Relaxed structures from a DFT study of the reaction N-H* + Si2H6 → N-SiH2(SiH3)* + H2 (first ligand exchange) on β-Si3N4(0001) with 6.0 NH2 and 6.0 NH per nm²

They can include metastable forms, forms that only their symmetry keeps from distorting, and reference structures, such as a clean host or a free molecule. Many lattices were held, and may come from another functional. Learned potentials proposed many of the starting structures, and made any amorphous part.

A slab (49 H, 69 N and 47 Si atoms), relaxed in r2SCAN+rVV10 with the first 60 atoms held:
165
Lattice="13.1581 0 0 -6.5791 11.3953 0 0 0 25" pbc="T T F"
H 10.907 0.976 6
H 6.859 1.361 6
H 1.971 1.461 6
H 4.328 4.775 6
H 0.28 5.159 6
H 8.55 5.26 6
H -2.251 8.573 6
H 6.859 8.958 6
H 1.971 9.058 6
H 4.546 1.866 6.36
H -0.657 2.727 6.36
H 9.269 3.005 6.359
H -2.033 5.664 6.36
H 5.922 6.525 6.36
H 2.689 6.803 6.359
H 4.546 9.463 6.36
H -0.657 10.323 6.36
H -3.89 10.602 6.359
N 8.772 0 7.197
Si 10.487 0.212 7.197
Si 7.731 1.379 7.197
Si 1.52 2.207 7.197
N -0.203 2.392 7.197
N 4.609 2.426 7.197
N 8.752 2.779 7.197
N 2.193 3.798 7.197
Si 3.908 4.011 7.197
Si 1.152 5.177 7.197
Si 8.099 6.006 7.197
N -1.97 6.225 7.197
N 6.376 6.191 7.197
N 2.173 6.577 7.197
N -4.386 7.597 7.197
Si -2.672 7.809 7.197
Si 7.731 8.975 7.197
Si 1.52 9.804 7.197
N -0.203 9.989 7.197
N 4.609 10.023 7.197
N -4.406 10.375 7.197
N 4.386 0 8.649
N 10.985 1.02 8.649
N 1.97 1.372 8.649
N 6.783 1.406 8.649
Si 5.059 1.591 8.649
Si -1.152 2.42 8.649
Si 9.251 3.586 8.649
N -2.193 3.799 8.649
N 4.406 4.818 8.649
N 0.203 5.205 8.649
N 8.549 5.171 8.649
Si -1.52 5.389 8.649
Si 5.427 6.218 8.649
Si 2.672 7.384 8.649
N 4.386 7.597 8.649
N -2.173 8.617 8.649
N 1.97 8.969 8.649
N 6.782 9.003 8.649
Si 5.059 9.188 8.649
Si -1.152 10.017 8.649
Si -3.908 11.183 8.649
Si 10.493 0.2 10.102
Si 7.738 1.39 10.102
Si 1.505 2.208 10.102
N -0.219 2.392 10.094
N 4.618 2.414 10.094
N 8.76 2.792 10.094
N 2.193 3.799 10.131
Si 3.914 3.998 10.101
Si 1.158 5.188 10.102
Si 8.087 6.006 10.102
N -1.961 6.212 10.094
N 6.361 6.189 10.093
N 2.183 6.589 10.093
N -4.385 7.597 10.132
Si -2.664 7.798 10.102
Si 7.739 8.988 10.101
Si 1.504 9.803 10.101
N -0.22 9.989 10.093
N 4.617 10.01 10.095
N -4.4 10.39 10.094
N 2.193 11.393 10.132
Si 2.673 7.399 11.55
N 4.383 0.003 11.642
N 10.992 1 11.557
N 1.95 1.377 11.556
N 6.795 1.422 11.556
Si 5.076 1.588 11.556
Si -1.163 2.408 11.557
Si 9.246 3.602 11.556
N -2.193 3.798 11.646
N 4.413 4.8 11.555
N 0.216 5.224 11.557
N 8.532 5.175 11.556
Si -1.505 5.386 11.556
Si 5.42 6.205 11.555
N 4.389 7.596 11.646
N -2.167 8.601 11.556
N 1.946 8.967 11.557
N 6.796 9.018 11.556
Si 5.078 9.184 11.554
Si -1.167 10.009 11.553
Si -3.914 11.2 11.556
N -0.157 2.424 12.937
N 4.567 2.45 12.941
N 8.754 2.726 12.937
N 6.424 6.22 12.936
N -2.019 6.251 12.937
N 2.2 6.51 12.938
N -0.163 10.033 12.932
N 4.557 10.049 12.935
N -4.404 10.324 12.938
Si 10.476 0.229 13.022
Si 7.721 1.367 13.022
Si 1.537 2.209 13.02
Si 3.902 4.02 13.017
Si 1.146 5.157 13.018
Si 8.119 6.008 13.02
Si -2.68 7.826 13.021
Si 7.725 8.961 13.02
Si 1.528 9.819 13.009
N 8.771 0.002 13.179
N 2.196 3.798 13.18
N -4.385 7.598 13.182
H 4.146 1.817 13.622
H 9.51 2.679 13.622
H -0.497 3.101 13.622
H -2.438 5.619 13.62
H 3.001 6.383 13.566
H 6.087 6.903 13.616
H 4.176 9.411 13.631
H -3.645 10.276 13.619
H -0.503 10.712 13.615
H 1.89 7.914 14.209
N 10.916 1.129 14.425
N 6.729 1.286 14.431
N 2.103 1.378 14.424
N 4.332 4.942 14.415
N 0.147 5.104 14.424
N 8.679 5.177 14.426
N -2.238 8.729 14.424
N 2.006 8.916 14.401
N 6.72 8.889 14.424
H -0.527 5.849 14.542
H 1.796 0.424 14.558
H 11.895 1.343 14.557
H 6.06 2.028 14.584
H 8.371 4.224 14.562
H 5.31 5.157 14.556
H -1.259 8.941 14.562
H 6.07 9.648 14.577
H 10.483 0.807 15.281
H 7.219 1.04 15.281
H 2.046 1.911 15.281
H 3.887 4.647 15.275
H 0.645 4.918 15.285
H 8.621 5.712 15.283
H -2.672 8.415 15.283
H 7.205 8.644 15.277
Si 2.014 9.349 16.055
H 2.61 10.703 16.235
H 4.703 7.768 16.714
H 0.66 9.428 16.689
H 2.746 6.419 17.06
Si 3.306 7.789 17.226
H 3.343 8.084 18.683

A slab (49 H, 69 N and 47 Si atoms), relaxed in r2SCAN+rVV10 with the first 60 atoms held:
165
Lattice="13.1581 0 0 -6.5791 11.3953 0 0 0 25" pbc="T T F"
H 10.907 0.976 6
H 6.859 1.361 6
H 1.971 1.461 6
H 4.328 4.775 6
H 0.28 5.159 6
H 8.55 5.26 6
H -2.251 8.573 6
H 6.859 8.958 6
H 1.971 9.058 6
H 4.546 1.866 6.36
H -0.657 2.727 6.36
H 9.269 3.005 6.359
H -2.033 5.664 6.36
H 5.922 6.525 6.36
H 2.689 6.803 6.359
H 4.546 9.463 6.36
H -0.657 10.323 6.36
H -3.89 10.602 6.359
N 8.772 0 7.197
Si 10.487 0.212 7.197
Si 7.731 1.379 7.197
Si 1.52 2.207 7.197
N -0.203 2.392 7.197
N 4.609 2.426 7.197
N 8.752 2.779 7.197
N 2.193 3.798 7.197
Si 3.908 4.011 7.197
Si 1.152 5.177 7.197
Si 8.099 6.006 7.197
N -1.97 6.225 7.197
N 6.376 6.191 7.197
N 2.173 6.577 7.197
N -4.386 7.597 7.197
Si -2.672 7.809 7.197
Si 7.731 8.975 7.197
Si 1.52 9.804 7.197
N -0.203 9.989 7.197
N 4.609 10.023 7.197
N -4.406 10.375 7.197
N 4.386 0 8.649
N 10.985 1.02 8.649
N 1.97 1.372 8.649
N 6.783 1.406 8.649
Si 5.059 1.591 8.649
Si -1.152 2.42 8.649
Si 9.251 3.586 8.649
N -2.193 3.799 8.649
N 4.406 4.818 8.649
N 0.203 5.205 8.649
N 8.549 5.171 8.649
Si -1.52 5.389 8.649
Si 5.427 6.218 8.649
Si 2.672 7.384 8.649
N 4.386 7.597 8.649
N -2.173 8.617 8.649
N 1.97 8.969 8.649
N 6.782 9.003 8.649
Si 5.059 9.188 8.649
Si -1.152 10.017 8.649
Si -3.908 11.183 8.649
Si 10.493 0.2 10.102
Si 7.738 1.39 10.102
Si 1.505 2.208 10.102
N -0.219 2.392 10.094
N 4.617 2.413 10.094
N 8.76 2.791 10.094
N 2.193 3.799 10.132
Si 3.914 3.998 10.101
Si 1.159 5.189 10.102
Si 8.087 6.007 10.101
N -1.961 6.212 10.094
N 6.361 6.189 10.093
N 2.183 6.59 10.093
N -4.385 7.597 10.132
Si -2.664 7.798 10.102
Si 7.739 8.988 10.102
Si 1.504 9.804 10.101
N -0.219 9.989 10.093
N 4.618 10.009 10.095
N -4.4 10.39 10.094
N 2.193 11.394 10.132
N 4.382 0.002 11.641
N 10.992 1.001 11.556
N 1.949 1.377 11.556
N 6.795 1.422 11.555
Si 5.075 1.587 11.554
Si -1.163 2.408 11.557
Si 9.247 3.602 11.555
N -2.192 3.798 11.646
N 4.413 4.8 11.555
N 0.217 5.225 11.558
N 8.532 5.175 11.554
Si -1.505 5.386 11.556
Si 5.421 6.204 11.555
Si 2.674 7.399 11.55
N 4.391 7.597 11.647
N -2.167 8.6 11.556
N 1.947 8.968 11.557
N 6.797 9.018 11.557
Si 5.078 9.185 11.556
Si -1.168 10.009 11.552
Si -3.916 11.2 11.556
N -0.156 2.425 12.937
N 4.565 2.448 12.939
N 8.753 2.726 12.935
N 6.426 6.217 12.937
N -2.017 6.251 12.937
N 2.202 6.511 12.939
N -0.164 10.034 12.93
N 4.557 10.05 12.937
N -4.405 10.322 12.939
Si 10.475 0.231 13.021
Si 7.721 1.368 13.021
Si 1.537 2.209 13.02
Si 3.902 4.018 13.016
Si 1.148 5.158 13.019
Si 8.121 6.007 13.019
Si -2.679 7.825 13.021
Si 7.725 8.96 13.022
Si 1.527 9.82 13.009
N 8.77 0.003 13.177
N 2.197 3.798 13.18
N -4.384 7.597 13.184
H 4.143 1.815 13.62
H 9.511 2.679 13.618
H -0.498 3.1 13.623
H -2.439 5.617 13.618
H 3 6.388 13.569
H 6.089 6.901 13.617
H 4.172 9.413 13.631
H -3.644 10.274 13.619
H -0.504 10.713 13.614
H 1.88 7.921 14.223
N 10.912 1.138 14.42
N 6.728 1.29 14.43
N 2.102 1.377 14.423
N 4.336 4.934 14.416
N 0.152 5.11 14.428
N 8.687 5.172 14.42
N -2.234 8.728 14.424
N 2 8.923 14.407
N 6.717 8.882 14.423
H -0.524 5.854 14.541
H 1.796 0.423 14.555
H 11.892 1.346 14.559
H 6.057 2.03 14.579
H 8.377 4.22 14.56
H 5.316 5.148 14.552
H -1.255 8.939 14.558
H 6.057 9.632 14.578
H 10.469 0.832 15.276
H 7.218 1.05 15.282
H 2.044 1.908 15.282
H 3.902 4.622 15.275
H 0.655 4.938 15.29
H 8.657 5.705 15.279
H -2.663 8.412 15.284
H 7.196 8.63 15.278
Si 1.999 9.381 16.055
H 2.571 10.747 16.21
H 0.645 9.448 16.689
H 4.726 7.906 16.769
H 2.812 6.484 17.097
Si 3.322 7.874 17.259
H 3.326 8.192 18.712

A slab (49 H, 69 N and 47 Si atoms), relaxed in r2SCAN+rVV10 with the first 60 atoms held:
165
Lattice="13.1581 0 0 -6.5791 11.3953 0 0 0 25" pbc="T T F"
H 10.907 0.976 6
H 6.859 1.361 6
H 1.971 1.461 6
H 4.328 4.775 6
H 0.28 5.159 6
H 8.55 5.26 6
H -2.251 8.573 6
H 6.859 8.958 6
H 1.971 9.058 6
H 4.546 1.866 6.36
H -0.657 2.727 6.36
H 9.269 3.005 6.359
H -2.033 5.664 6.36
H 5.922 6.525 6.36
H 2.689 6.803 6.359
H 4.546 9.463 6.36
H -0.657 10.323 6.36
H -3.89 10.602 6.359
N 8.772 0 7.197
Si 10.487 0.212 7.197
Si 7.731 1.379 7.197
Si 1.52 2.207 7.197
N -0.203 2.392 7.197
N 4.609 2.426 7.197
N 8.752 2.779 7.197
N 2.193 3.798 7.197
Si 3.908 4.011 7.197
Si 1.152 5.177 7.197
Si 8.099 6.006 7.197
N -1.97 6.225 7.197
N 6.376 6.191 7.197
N 2.173 6.577 7.197
N -4.386 7.597 7.197
Si -2.672 7.809 7.197
Si 7.731 8.975 7.197
Si 1.52 9.804 7.197
N -0.203 9.989 7.197
N 4.609 10.023 7.197
N -4.406 10.375 7.197
N 4.386 0 8.649
N 10.985 1.02 8.649
N 1.97 1.372 8.649
N 6.783 1.406 8.649
Si 5.059 1.591 8.649
Si -1.152 2.42 8.649
Si 9.251 3.586 8.649
N -2.193 3.799 8.649
N 4.406 4.818 8.649
N 0.203 5.205 8.649
N 8.549 5.171 8.649
Si -1.52 5.389 8.649
Si 5.427 6.218 8.649
Si 2.672 7.384 8.649
N 4.386 7.597 8.649
N -2.173 8.617 8.649
N 1.97 8.969 8.649
N 6.782 9.003 8.649
Si 5.059 9.188 8.649
Si -1.152 10.017 8.649
Si -3.908 11.183 8.649
Si 10.492 0.2 10.102
Si 7.738 1.39 10.102
Si 1.505 2.208 10.102
N -0.219 2.392 10.095
N 4.617 2.414 10.094
N 8.76 2.791 10.094
N 2.193 3.799 10.133
Si 3.914 3.998 10.101
Si 1.158 5.189 10.102
Si 8.086 6.007 10.102
N -1.961 6.212 10.094
N 6.361 6.189 10.093
N 2.182 6.59 10.094
N -4.385 7.597 10.13
Si -2.664 7.797 10.102
Si 7.739 8.988 10.101
Si 1.504 9.803 10.102
N -0.22 9.989 10.094
N 4.617 10.01 10.094
N -4.4 10.39 10.094
N 2.192 11.393 10.132
N 4.383 0.003 11.642
N 10.991 1.001 11.556
N 1.949 1.377 11.557
N 6.794 1.423 11.555
Si 5.075 1.588 11.555
Si -1.163 2.408 11.557
Si 9.246 3.602 11.555
N -2.193 3.798 11.646
N 4.412 4.8 11.556
N 0.217 5.224 11.557
N 8.532 5.175 11.555
Si -1.505 5.386 11.556
Si 5.42 6.205 11.555
Si 2.672 7.399 11.552
N 4.389 7.597 11.646
N -2.168 8.6 11.556
N 1.946 8.968 11.56
N 6.796 9.018 11.554
Si 5.078 9.184 11.553
Si -1.167 10.008 11.553
Si -3.914 11.2 11.556
N -0.159 2.421 12.939
N 4.564 2.45 12.939
N 8.753 2.727 12.937
N 6.425 6.22 12.936
N -2.018 6.251 12.936
N 2.199 6.512 12.941
N -0.163 10.032 12.932
N 4.558 10.051 12.931
N -4.404 10.323 12.938
Si 10.474 0.23 13.02
Si 7.72 1.368 13.021
Si 1.535 2.208 13.021
Si 3.9 4.02 13.017
Si 1.145 5.158 13.019
Si 8.12 6.007 13.019
Si -2.68 7.825 13.02
Si 7.725 8.96 13.018
Si 1.528 9.82 13.013
N 8.769 0.004 13.174
N 2.195 3.798 13.181
N -4.385 7.597 13.182
H 4.144 1.816 13.621
H 9.508 2.682 13.622
H -0.502 3.093 13.626
H -2.435 5.619 13.621
H 2.998 6.386 13.57
H 6.09 6.908 13.613
H 4.176 9.413 13.627
H -3.644 10.274 13.619
H -0.503 10.712 13.614
H 1.901 7.924 14.232
N 10.909 1.121 14.431
N 6.724 1.289 14.427
N 2.1 1.377 14.425
N 4.334 4.941 14.414
N 0.145 5.103 14.424
N 8.68 5.176 14.425
N -2.238 8.727 14.424
N 2.008 8.928 14.413
N 6.715 8.888 14.418
H 5.312 5.163 14.546
H -0.523 5.853 14.548
H 1.792 0.423 14.559
H 11.888 1.322 14.582
H 6.056 2.032 14.579
H 8.37 4.223 14.563
H -1.258 8.932 14.563
H 6.068 9.65 14.567
H 10.456 0.808 15.281
H 7.209 1.036 15.278
H 2.042 1.909 15.283
H 3.899 4.646 15.278
H 0.642 4.907 15.284
H 8.626 5.712 15.282
H -2.672 8.412 15.282
H 7.194 8.646 15.276
Si 2.026 9.381 16.063
H 2.097 10.865 16.183
H 4.117 7.07 16.794
H 0.795 8.964 16.802
H 5.113 9.258 16.865
Si 3.882 8.487 17.183
H 3.691 8.539 18.658

A slab (49 H, 69 N and 47 Si atoms), relaxed in r2SCAN+rVV10 with the first 60 atoms held:
165
Lattice="13.1581 0 0 -6.5791 11.3953 0 0 0 25" pbc="T T F"
H 10.907 0.976 6
H 6.859 1.361 6
H 1.971 1.461 6
H 4.328 4.775 6
H 0.28 5.159 6
H 8.55 5.26 6
H -2.251 8.573 6
H 6.859 8.958 6
H 1.971 9.058 6
H 4.546 1.866 6.36
H -0.657 2.727 6.36
H 9.268 3.005 6.359
H -2.033 5.664 6.36
H 5.922 6.525 6.36
H 2.69 6.803 6.359
H 4.546 9.463 6.36
H -0.657 10.323 6.36
H -3.89 10.602 6.359
N 8.772 0 7.197
Si 10.487 0.212 7.197
Si 7.731 1.378 7.197
Si 1.52 2.207 7.197
N -0.203 2.392 7.197
N 4.609 2.426 7.197
N 8.752 2.779 7.197
N 2.193 3.798 7.197
Si 3.908 4.011 7.197
Si 1.152 5.177 7.197
Si 8.099 6.006 7.197
N -1.97 6.225 7.197
N 6.376 6.19 7.197
N 2.173 6.577 7.197
N -4.386 7.597 7.197
Si -2.672 7.809 7.197
Si 7.731 8.975 7.197
Si 1.52 9.804 7.197
N -0.203 9.989 7.197
N 4.609 10.023 7.197
N -4.406 10.375 7.197
N 4.386 0 8.649
N 10.985 1.02 8.649
N 1.97 1.372 8.649
N 6.782 1.406 8.649
Si 5.059 1.591 8.649
Si -1.152 2.42 8.649
Si 9.251 3.586 8.649
N -2.193 3.798 8.649
N 4.406 4.818 8.649
N 0.203 5.205 8.649
N 8.549 5.171 8.649
Si -1.52 5.39 8.649
Si 5.427 6.218 8.649
Si 2.672 7.384 8.649
N 4.386 7.597 8.649
N -2.173 8.617 8.649
N 1.97 8.969 8.649
N 6.782 9.003 8.649
Si 5.059 9.188 8.649
Si -1.152 10.017 8.649
Si -3.908 11.183 8.649
Si 10.493 0.201 10.103
Si 7.738 1.39 10.103
Si 1.505 2.208 10.102
N -0.22 2.391 10.095
N 4.619 2.414 10.095
N 8.76 2.792 10.094
N 2.193 3.798 10.132
Si 3.914 3.998 10.102
Si 1.159 5.189 10.102
Si 8.086 6.006 10.102
N -1.961 6.212 10.094
N 6.361 6.19 10.094
N 2.182 6.59 10.094
N -4.386 7.597 10.133
Si -2.665 7.798 10.102
Si 7.739 8.988 10.102
Si 1.504 9.804 10.101
N -0.22 9.989 10.093
N 4.618 10.01 10.095
N -4.4 10.39 10.094
N 2.193 11.394 10.136
N 4.383 0.003 11.642
N 10.99 1.001 11.558
N 1.95 1.377 11.556
N 6.797 1.42 11.558
Si 5.077 1.587 11.556
Si -1.163 2.408 11.557
Si 9.246 3.601 11.556
N -2.193 3.798 11.646
N 4.412 4.801 11.555
N 0.216 5.223 11.557
N 8.532 5.175 11.556
Si -1.505 5.386 11.556
Si 5.419 6.205 11.555
Si 2.672 7.399 11.552
N 4.389 7.597 11.647
N -2.168 8.6 11.556
N 1.947 8.969 11.556
N 6.796 9.017 11.556
Si 5.078 9.185 11.554
Si -1.168 10.009 11.552
Si -3.914 11.2 11.556
N -0.156 2.426 12.937
N 4.565 2.451 12.937
N 8.754 2.724 12.937
N 6.425 6.22 12.936
N -2.018 6.251 12.936
N 2.196 6.512 12.939
N -0.162 10.032 12.929
N 4.56 10.052 12.934
N -4.404 10.323 12.939
Si 10.477 0.232 13.024
Si 7.721 1.366 13.026
Si 1.537 2.209 13.02
Si 3.901 4.021 13.017
Si 1.145 5.158 13.019
Si 8.119 6.007 13.02
Si -2.68 7.825 13.02
Si 7.725 8.961 13.02
Si 1.527 9.816 13.01
N 8.772 0 13.195
N 2.196 3.798 13.181
N -4.385 7.598 13.184
H 4.15 1.818 13.622
H 9.51 2.681 13.623
H -0.497 3.103 13.621
H -2.435 5.618 13.621
H 2.989 6.398 13.576
H 6.084 6.899 13.618
H 4.2 9.412 13.637
H -3.644 10.276 13.619
H -0.502 10.708 13.614
H 1.852 7.918 14.261
N 10.92 1.137 14.424
N 6.721 1.293 14.427
N 2.1 1.378 14.425
N 4.336 4.936 14.417
N 0.148 5.104 14.427
N 8.679 5.175 14.425
N -2.234 8.727 14.424
N 1.989 8.92 14.409
N 6.72 8.892 14.427
H 11.901 1.349 14.549
H 1.793 0.424 14.558
H 6.058 2.038 14.585
H 8.37 4.222 14.565
H 5.316 5.142 14.557
H -0.522 5.85 14.555
H -1.252 8.932 14.558
H 6.081 9.661 14.583
H 10.499 0.81 15.284
H 7.187 1.008 15.279
H 2.042 1.911 15.282
H 3.89 4.64 15.275
H 0.643 4.902 15.286
H 8.633 5.71 15.282
H -2.664 8.408 15.283
H 7.214 8.653 15.277
Si 2.277 9.44 16.01
H 3.664 9.961 16.216
H 1.381 10.556 16.437
H 2.702 6.432 16.946
H 0.49 7.223 17.427
Si 1.926 7.611 17.424
H 2.333 7.893 18.825

A slab (49 H, 69 N and 47 Si atoms), relaxed in r2SCAN+rVV10 with the first 60 atoms held:
165
Lattice="13.1581 0 0 -6.5791 11.3953 0 0 0 25" pbc="T T F"
H 10.907 0.976 6
H 6.859 1.361 6
H 1.971 1.461 6
H 4.328 4.775 6
H 0.28 5.159 6
H 8.55 5.26 6
H -2.251 8.573 6
H 6.859 8.958 6
H 1.971 9.058 6
H 4.546 1.866 6.36
H -0.657 2.727 6.36
H 9.268 3.005 6.359
H -2.033 5.664 6.36
H 5.922 6.525 6.36
H 2.69 6.803 6.359
H 4.546 9.463 6.36
H -0.657 10.323 6.36
H -3.89 10.602 6.359
N 8.772 0 7.197
Si 10.487 0.212 7.197
Si 7.731 1.378 7.197
Si 1.52 2.207 7.197
N -0.203 2.392 7.197
N 4.609 2.426 7.197
N 8.752 2.779 7.197
N 2.193 3.798 7.197
Si 3.908 4.011 7.197
Si 1.152 5.177 7.197
Si 8.099 6.006 7.197
N -1.97 6.225 7.197
N 6.376 6.19 7.197
N 2.173 6.577 7.197
N -4.386 7.597 7.197
Si -2.672 7.809 7.197
Si 7.731 8.975 7.197
Si 1.52 9.804 7.197
N -0.203 9.989 7.197
N 4.609 10.023 7.197
N -4.406 10.375 7.197
N 4.386 0 8.649
N 10.985 1.02 8.649
N 1.97 1.372 8.649
N 6.782 1.406 8.649
Si 5.059 1.591 8.649
Si -1.152 2.42 8.649
Si 9.251 3.586 8.649
N -2.193 3.798 8.649
N 4.406 4.818 8.649
N 0.203 5.205 8.649
N 8.549 5.171 8.649
Si -1.52 5.39 8.649
Si 5.427 6.218 8.649
Si 2.672 7.384 8.649
N 4.386 7.597 8.649
N -2.173 8.617 8.649
N 1.97 8.969 8.649
N 6.782 9.003 8.649
Si 5.059 9.188 8.649
Si -1.152 10.017 8.649
Si -3.908 11.183 8.649
Si 10.493 0.2 10.103
Si 7.738 1.39 10.103
Si 1.505 2.208 10.102
N -0.22 2.392 10.095
N 4.618 2.414 10.095
N 8.76 2.792 10.094
N 2.193 3.799 10.132
Si 3.914 3.998 10.102
Si 1.158 5.188 10.102
Si 8.086 6.007 10.102
N -1.962 6.212 10.094
N 6.361 6.19 10.094
N 2.183 6.589 10.093
N -4.386 7.598 10.133
Si -2.664 7.798 10.102
Si 7.739 8.988 10.102
Si 1.504 9.804 10.101
N -0.22 9.989 10.094
N 4.617 10.01 10.095
N -4.4 10.39 10.094
N 2.193 11.394 10.134
N 4.383 0.003 11.643
N 10.991 1.001 11.557
N 1.95 1.377 11.556
N 6.796 1.422 11.557
Si 5.077 1.588 11.556
Si -1.163 2.408 11.557
Si 9.246 3.602 11.556
N -2.193 3.798 11.645
N 4.413 4.8 11.556
N 0.216 5.224 11.557
N 8.532 5.175 11.556
Si -1.506 5.386 11.556
Si 5.42 6.205 11.555
Si 2.673 7.398 11.55
N 4.389 7.597 11.646
N -2.167 8.6 11.556
N 1.947 8.968 11.556
N 6.796 9.019 11.556
Si 5.077 9.185 11.555
Si -1.167 10.009 11.553
Si -3.914 11.2 11.555
N -0.156 2.425 12.937
N 4.567 2.45 12.94
N 8.754 2.726 12.937
N 6.424 6.221 12.936
N -2.02 6.25 12.936
N 2.2 6.509 12.939
N -0.162 10.033 12.932
N 4.557 10.049 12.935
N -4.403 10.323 12.937
Si 10.476 0.23 13.023
Si 7.722 1.368 13.023
Si 1.537 2.209 13.02
Si 3.902 4.02 13.018
Si 1.146 5.156 13.018
Si 8.119 6.008 13.02
Si -2.68 7.825 13.021
Si 7.726 8.961 13.019
Si 1.529 9.819 13.009
N 8.771 0.002 13.184
N 2.196 3.797 13.181
N -4.385 7.598 13.183
H 4.145 1.817 13.621
H 9.512 2.679 13.621
H -0.496 3.102 13.621
H -2.44 5.617 13.618
H 2.999 6.385 13.568
H 6.086 6.903 13.617
H 4.174 9.412 13.631
H -3.642 10.274 13.617
H -0.501 10.713 13.614
H 1.882 7.913 14.21
N 10.917 1.134 14.423
N 6.727 1.29 14.431
N 2.102 1.375 14.423
N 4.332 4.941 14.416
N 0.145 5.103 14.423
N 8.679 5.176 14.425
N -2.237 8.728 14.424
N 2.008 8.913 14.399
N 6.722 8.892 14.425
H -0.532 5.846 14.536
H 1.796 0.42 14.551
H 11.897 1.347 14.554
H 6.055 2.03 14.58
H 8.371 4.223 14.561
H 5.309 5.157 14.558
H -1.259 8.943 14.561
H 6.072 9.652 14.574
H 10.485 0.813 15.28
H 7.212 1.044 15.284
H 2.038 1.904 15.282
H 3.886 4.649 15.276
H 0.645 4.926 15.285
H 8.624 5.71 15.282
H -2.67 8.414 15.283
H 7.215 8.659 15.277
Si 2.008 9.352 16.052
H 2.782 10.608 16.268
H 0.655 9.627 16.63
H 4.449 7.48 16.893
H 2.344 6.326 16.959
Si 3.015 7.621 17.261
H 2.925 7.845 18.728
